Calculated properties

* Ba6Bi2NS (space group Fm-3m): r2SCAN+rVV10 unscreened plasma energy of free electrons 2.36 eV, lowest plasmon 1.06 eV, width of clear window above plasmon 0.60 eV, sunlight absorbed by an opaque piece 67 %, daylight through a 10 nm film 45 %, mean interband ε2 from 800 to 2500 nm 3.6